Computed values

formula, space group, case, theory, remark, result
Mg4ZnSTe4, #1, -, r2SCAN meta-GGA, -, threshold energy for strong absorption (10 per micrometer) 3.594 eV; reflectance R at λ = 589 nm 18.70 %; refractive index at 589 nm 2.524; extinction coefficient k at 589 nm 0.000; refractive index at 193 nm 2.095; extinction coefficient k at 193 nm 2.055
(1 0 0) PtZn3 surface, #139, 5.6 Å thick, r2SCAN+SOC, -, work function Φ 4.5 eV
Ca2Ni3O8, C2/m, "(110) surface, 5.0 Å film", HSEsol, -, calculated E_gap 1.9 eV
Zr2Ti3Ni2, #12, -, HSE06 hybrid DFT, -, density of states within about 0.4 eV of the Fermi energy 0.674 states/eV per atom
Ge11Si5, #8, "In on the Ge site (site 8 of 11), 1 of 33 replaced", WC, -, calculated HOMO-LUMO energy gap ΔEHL 0.000 eV
VSn2Se6, C2/m, "sheet, 2 layers", BEEF-vdW, -, total magnetic moment per atom 0.1 μB per atom
(0 1 0) Al3As2Sb surface, #31, 12.4 Å thick, r2SCAN+rVV10, -, EA 4.3 eV
(1 1 0) ScCu2Al surface, #225, 6.5 Å thick, SOGGA, -, density of states within about 0.2 eV of the Fermi energy 0.572 states/eV per atom
RhPdNiAl, #216, -, PBEsol+DMFT, -, long-time d-shell moment in the paramagnet (maximum over sites) 0.736 Bohr magnetons; maximum instantaneous local moment of a d shell 1.135 Bohr magnetons
CoNi2Te2, #72, -, HSE06 hybrid DFT, -, density of states within about 0.2 eV of the Fermi energy 0.340 states/eV per atom
LuCuAl, #157, "neutral Al antisite on the Cu site (6-fold site), 27-atom host supercell", AM05, -, density of states within about 0.4 eV of the Fermi energy 0.437 states/eV per atom
Sr4Bi2Sb, #122, "Si on the Sb site, 1 of 4 replaced", DFT (PBEsol), -, substitution energy E_sub 2.3 eV
Ba2P, #64, "S on the P site, 1 of 8 replaced", SCAN+rVV10, doubtful: it includes the strain energy of another functional's geometry, substitution energy E_sub -1.7 eV
cobalt(III) selenide, -, "film, in (0001) orientation,, ~10 Å thick", HSE06 hybrid DFT, doubtful: the cell's symmetry or starting geometry may have kept it from a lower structure, EA 4.4 eV
RbMnO2, #2, "S on the O site (site 4 of 6), 1 of 12 replaced", rev-vdW-DF2+U, not the ground state, total magnetization of the cell 24 Bohr magnetons; maximum spin magnetic moment on a single atom 3.872 Bohr magnetons
MoPb3O8, Immm, -, SCAN+rVV10, -, density of states within about 0.4 eV of the Fermi energy 0.216 states/eV per atom